Computed values

Q: What does a mean-field microkinetic model on rev-vdW-DF2 (worse than guessing on published processes) give for the Rh(C2H4)2(acac)/B2H6 thermal ALD process for Rh on Rh(111) (doses: 10 Pa for 2 s then 100 Pa for 10 s, with 5 s purges, acac: acetylacetonate) (remark: this model missed its lab check; the model has no sink for the precursor's carbon, so any that stays limits growth; saturation is unsure, as dense layers rebuild the surface; no growth of Rh, with solid B13C2 favoured; that may be false, as this functional puts deposition too far uphill)?
A: The net Rh GPC at 100 °C is 0.00 atoms/nm².